Rb2ZrBr6 (Fm-3m); PBEsol; v_L (polycrystal): 2.289 km/s; polycrystalline transverse sound velocity: 1.269 km/s; Θ_D (elastic): 130.9 K
Ti2Ta2Co4Al5Ni3 (Cm); PBEsol; mean Al–neighbor distance (12 nearest neighbors): 2.702 angstrom; mean Ni–neighbor distance (12 nearest neighbors): 2.651 angstrom
Hf3PTe3 (P2_1/m); HSE06; density of electronic states g(E) within roughly 0.4 eV on either side of the Fermi level: 0.288 states/eV per atom
Zr4IrGa (I422), (100) surface, 16.5 Å film; WC; E_vac − E_F: 3.4 eV
NaLaC2O6 (Pmc2_1), B_C defect (site 1 of 2), 1/8 substitution; r²SCAN; calculated largest eigenvalue gap in the neighborhood of the Fermi level: 4.794 eV; calculated energy gap between occupied and unoccupied states: 0.000 eV
Ca2FeN2 (C2/m); PBEsol (remark: not the ground state); shortest nearest-neighbor distance: 1.787 angstrom
ordered MgS0.5Se0.5 (I-42d), (110)-oriented surface, 12.3 Å thick film; HSE06; avg. NN distance r_NN: 2.444 angstrom; distance between the top and bottom atomic planes of the slab: 10.60 angstrom; shortest nearest-neighbor distance: 2.356 angstrom
SrCaPI (R3m), Br substituting for I, 14.3% Br; HSE06; calculated largest eigenvalue gap in the neighborhood of the Fermi level: 2.412 eV; calculated energy gap between occupied and unoccupied states: 2.412 eV
Pt2CuZn (R-3m), neutral Cu vacancy, 36-atom cell, from the pure elements; PET-OMAD-S (machine-learned potential); E_form: 1.1 eV
Rb2CaZn2Se4 (C2/m), (010) surface, 8.2 Å film; HSE06; calculated direct band gap: 2.062 eV
V3N2 (R-3c), neutral N_i defect, 40-atom host supercell; r²SCAN; maximum displacement of a host atom from its unrelaxed position: 0.160 angstrom
CaLa2ThN4 (I4/mmm), (100)-oriented surface, 7.7 Å thick film; HSE06; avg. NN distance r_NN: 2.445 angstrom; distance between the top and bottom atomic planes of the slab: 5.152 angstrom; shortest nearest-neighbor distance: 2.378 angstrom